According to r2SCAN meta-GGA, the (100) surface plane of L21 AlCu2Hf (top layer HfAl, then 2 Cu) has a work function φ of 4.0 eV.